Q: What does transition-state theory on rev-vdW-DF2//r²SCAN+rVV10 give for the reaction O-H* + Ru(tmm)(CO)3 → O-Ru(CO)3(tmm·H)* (Ru(tmm)(CO)3 = tricarbonyl(trimethylenemethane)ruthenium) at a full inhibitor layer of butyltrihydroxysilane (bound by Si(nBu)(OH)3 + H* → SiC4H11O2* + H2O; 2.8 per nm²) on amorphous SiO2 film surface with an areal OH density of 4.1/nm² (1.45 nm² cell, gas at 10 Pa) (remark: not checked against measurements; from a constrained structure, not a true saddle; one patch of a glass that a learned potential made; the slab has a lower form; the true top may be higher; with estimated vibrations)?
A: The Arrhenius activation energy for reaction from the adsorbed state (250 °C) is 0.70 eV, the log10 of the rate constant from the adsorbed state in s⁻¹ at 250 °C is 5.2, the log10 k_r (reverse reaction, k_r in s⁻¹) at 250 °C is 11.7 and the log10(r_fwd / s⁻¹) per site at 250 °C, reverse reaction neglected is -3.7.